DFT results

| Compound | Symmetry | System | Functional | Remark | Result |
|---|---|---|---|---|---|
| free pair of neutral oxygen and hafnium atoms | - | pair energy minus the sum of the isolated-atom energies, lowest state found | scalar-relativistic r²SCAN | not checked against measurements; lacks spin-orbit coupling, which matters here | pair potential V(r) at r = 1.4 Å -3.886 eV; pair potential V(r) at r = 1.5 Å -6.676 eV |
| low-density a-SiO2 | - | one Xe atom, one amorphous cell, at its Si10O10 ring bottleneck, nearest atom 2.04 Å from the center in the gas-free matrix, minimum penetrant–matrix distance Xe–O 2.93 Å | rev-vdW-DF2 on r²SCAN+rVV10 geometries | not checked against measurements; the glass is a bond-switching model | permeation barrier (highest point on the lowest-barrier path through the glass, relative to the free gas) 1.52 eV; overall diffusion barrier along the optimal minimum-energy path (MEP) through the glass, referenced to the lowest-energy site 1.83 eV |
| molecular O2 interstitial defect in amorphous InZnO (In/Zn = 1/1) | - | at a site beside a void where it rests at charge -1 as a superoxide ion, with O bonded to Zn at 1.99 Å, Zn at 2.09 Å, and O bonded to Zn at 2.32 Å, In at 2.41 Å, Fermi level at the conduction band minimum, against O2 gas | r2SCAN | a learned potential made the glass; not checked against measurements, and a related check on crystals missed; without dispersion; one site in one model; includes a lasting rearrangement of the glass | ΔEf (charge -2) 0.48 eV |
| substrate-free Hf0.5Zr0.5O2 film with a thickness of 3 cation layers, cut parallel to the (111) plane of the polar Pca21 crystal | - | polar axis c, Hf and Zr in alternate planes, in-plane lattice relaxed, with areas as cut, bare | HSE06 on r²SCAN+rVV10 geometries | not checked against measurements; the k-mesh can miss a band edge | ionization energy at the positive polar face 6.92 eV; ionisation energy I of the surface with negative bound charge 8.20 eV; electron affinity χ of the positively poled surface 2.08 eV; χ (P⁻ surface) 3.36 eV; calculated energy band gap (counting any surface states) 4.83 eV |
| amorphous In-Ga-Zn oxide (In:Ga:Zn = 3:2:1) | - | O atom (of those within 4 Å) whose 1s level changes most at an O vacancy (charge 0) | HSE06 ΔSCF on r²SCAN geometries | not checked against measurements; a learned potential made the glass; some sites may ionize in a larger cell; some sites aren't minima in HSE06 | mean O 1s core-level binding-energy shift over 8 sites (relative to the O mean in the defect-free film) -0.20 eV; shift in O 1s core-electron binding energy (ΔCEBE) from the O average of the film without defects, minimum of 8 sites -1.30 eV; O 1s chemical shift with respect to the average O 1s binding energy in the defect-free film, highest of 8 sites 0.83 eV; O 1s ΔBE spread (1σ over 8 sites) 0.64 eV |
| monoclinic HfO2 | P21/c | C-Nb pair (C(O)–Nb(Hf)), charge -1, at a 4-fold site of O, C1 symmetry, atom: the defect's C, with 1 Nb, 3 Hf and 4 O as neighbours | r2SCAN | - | maximum eigenvalue of the atom's 3×3 on-site Hessian block (all other atoms frozen) 32.5 eV/Å²; on-site force constant along the intermediate principal axis (all other atoms fixed) 16.8 eV/Å²; self-force constant along the softest principal axis with the rest of the lattice frozen 14.6 eV/Å² |
| beta-Si3N4 | P63/m | interstitial Mg | DD-RSH-CAM | a lower state may be missing; this method missed its lab check on levels | zero-phonon line (ZPL) for hole capture at q = +1 4.86 eV; relaxation energy for hole capture in charge state +1 0.84 eV; average phonon energy for hole capture in charge state +1 76 meV; lower bound on the Huang–Rhys factor S for hole capture in charge state +1 11.1; classical activation energy for non-radiative capture of a hole by the defect with charge +1 4.79 eV; luminescence peak if a centre of charge +1 captures a hole radiatively 4.02 eV |
| hydroxylated α-Al2O3(0001) with 15.3 bridging OH/nm² | - | reaction O-H* + O-ZrCl3* → (O)2ZrCl2* + HCl (later ligand exchange; following O-H* + ZrCl4 → O-ZrCl3* + HCl; the grafted Zr is bonded to one O and two OH of the surface), surface supercell of 1.37 nm² | rev-vdW-DF2//r²SCAN+rVV10 | r2SCAN+rVV10 missed its lab check on barriers; other bonds change too | energy barrier 1.52 eV; Ea,rev (from an intermediate) 0.62 eV; overall energy barrier including desorption (largest rise from any state to a later one) 1.87 eV |
| Ru (0001), bare | - | pentakis(dimethylamido)tantalum adsorbed on a full inhibitor layer of acetylacetone (enol) (bound by Hacac → C5H7O2* + ½ H2; 2.5 per nm²), less one molecule per cell,, supercell area of 1.57 nm² | transition-state theory on optB88-vdW//r²SCAN+rVV10 | not checked against measurements; with estimated vibrations | Arrhenius activation energy for molecular desorption (250 °C) 1.16 eV; log10 of the molecular desorption rate constant in s⁻¹ at 150 °C 5.8; log10 of the molecular desorption rate constant in s⁻¹ at 250 °C 8.5; log10 of the molecular desorption rate constant in s⁻¹ at 350 °C 10.2 |
| gaseous HiPr-fmd⁺ | - | doublet, cation of: N,N'-diisopropylformamidine | ωB97X-D3(BJ) | - | length of the shortest C-H bond 1.100 Å; maximum C–H bond length 1.106 Å; minimum C-C bond length 1.534 Å; bond length r_max(C–C) 1.541 Å; length of the shortest C-N bond 1.317 Å; maximum C–N bond length 1.473 Å |
| InGaZnO4 | P2/m | N interstitial defect, Ga and Zn ordered in rows, charge +3, C1 symmetry, local vibrational mode: the 3rd highest of 3 found about its light atoms | r2SCAN | its lab check passed, but had no case like this; further local modes may be missing | harmonic vibrational frequency 883 1/cm; harmonic wavenumber after ¹⁴N → ¹⁵N isotopic substitution at the defect N atom 879 1/cm |
| amorphous indium gallium zinc oxide with an atomic ratio of In:Ga:Zn = 10:1:1 | - | In atom (bonded to 5 O; 3.47 Å from the defect) (the higher in coupling of 2 such) at interstitial H (charge -1; as a hydroxyl; nearest metals Zn at 2.5 Å, In at 2.6 Å, In at 2.6 Å, In at 3.0 Å and In at 3.3 Å) | r2SCAN | such values missed their lab check, which had only other elements; a learned potential made the glass; it may ionize in a larger cell; metals trap two of the electrons, and in HSE06 such forms are almost never as stable as charge +1 | nuclear quadrupole interaction constant C_Q(¹¹⁵In) 188 MHz; quadrupolar asymmetry parameter ηQ 0.81 |
| bare (110) face of NiAl | - | surface Al atom (bonded to 6 Ni and 4 Al, and to F of the adsorbate; 0.1 Å above the adsorbate-free surface's top heavy atom; Al-Ni 2.46 to 2.65 Å, Al-Al 2.75 to 2.99 Å, Al-adsorbate F 1.87 Å; one of 2 alike) beside reacted SF6 (split into F3S (on Ni) and 3 × F (on Al)), coverage = 1.08/nm2 | PBEsol ΔSCF on r²SCAN+rVV10 geometries | its lab check passed, but had no case like this; other products may be lower | Al 2p3/2 relative binding energy (substrate line set to zero) 0.45 eV |
| In substituting for one Ni atom at a depth of 0.5 Å in Ni/Si-terminated NiSi(111) | - | indexed with b < a < c | RPBE on rescaled rev-vdW-DF2 geometries | the same calculation in rev-vdW-DF2 missed its lab check on pure metals; a host atom moved far off its site; reference state: metastable, as a structure with a displaced host atom lies over 1 eV lower | segregation energy relative to the equivalent site 4.0 Å below the surface (negative if this site is favored) -2.88 eV |
| wurtzite ZnO with Cd on 4.17% of the cation sites | - | stress-free, one quasi-random Zn46Cd2O48 cell | PBEsol | not checked against measurements | piezoelectrically stiffened longitudinal sound velocity along the c axis 6.25 km/s |
| Si | - | Bi-N pair (Bi(Si)–N(i)), charge +2, Cs symmetry, local vibrational mode: the highest of 3 | PBEsol at r²SCAN's lattice | - | ω_harm (64-site cell, 1 k-point) 886 1/cm |
| wurtzite AlN alloyed with B at 16.7% of the cation sites | - | (0001) film, equibiaxial strain +1%, one SQS realization, cell contents Al40B8N48 | r²SCAN+rVV10 | not checked against measurements | unit-cell parameter a 3.048 Å; unit-cell parameter c 4.814 Å |
| net reaction MoO2Cl2(g) + 3SiH4(g) = MoSi2(s) + SiCl2(g) + 4H2(g) + 2H2O(g) | - | - | ωB97M-V with measured sublimation enthalpies and rev-vdW-DF2's formation energy of the solid | this method missed its lab check | ΔH_298K for the reaction -3.08 eV |
| reaction SnFCl(g) → SnCl(g) + F(g) | - | - | B2GP-PLYP-D3(BJ)//ωB97X-D3(BJ) | not checked against measurements | D_0 5.06 eV |
| near-interfacial V_O in an amorphous HfO2/Al2O3 bilayer, both layers amorphous | - | 0.1 Å into the amorphous Al2O3 from interface 1, total charge +1, reaction: H in the O vacancy → the vacancy + H on a nearby anion | r²SCAN + harmonic transition-state theory | one path at one site in one model; only H's modes are counted; no tunnelling; not checked against measurements | kH/kD for the forward reaction at 125 °C 1.7; kH/kD for the forward reaction at 400 °C 1.5 |
| AlN | - | substitutional Ce on the Al site, defects of charge +1 at 1×10²⁰ cm⁻³, no scattering by free electrons or holes, mean over crystal directions | r²SCAN + T-matrix and Boltzmann transport | this method missed its lab check on dopants that give free carriers; the defect's scattering is probably a little low | phonon thermal conductivity kph at 300 K for a Casimir length of 20 nm 28.2 W/(m·K); phonon thermal conductivity kph at 300 K for a Casimir length of 100 nm 56.5 W/(m·K); phonon thermal conductivity kph at 300 K for a Casimir length of 1000 nm 81.5 W/(m·K) |
| short-circuited Pt/KNbO3/Pt heterostructure (tetragonal P4mm film, all layers (001)-oriented) | - | 17 cation planes thick, ending in KO, fcc Pt strained to fit the film, abrupt single-domain model | r²SCAN+rVV10 | not checked against measurements | minimum in-plane principal strain applied to the electrode to match the film (positive for tension) 0.9 %; electrode ε1 (higher principal value, matched to film, tensile +) 0.9 % |
| GaN | - | Fe interstitial defect, charge +2, spin 2, about Cs symmetry, nucleus: Ga with 4 N at 1.84 to 2.20 Å and 1 Fe at 2.31 Å, 2.31 Å from the atom with the most spin | HSE06 | the isotropic part lacks core polarization | ⁶⁹Ga isotropic hyperfine coupling -27.1 MHz; axial hyperfine coupling constant b of ⁶⁹Ga (with A∥ = a + 2b) 0.51 MHz |
| CSL Σ3 asymmetric tilt grain boundary (552)/(112), common axis [1-10], in fcc iridium | - | - | RPBE | the same calculation in r2SCAN missed its lab check | grain-boundary energy, γGB 0.697 J/m² |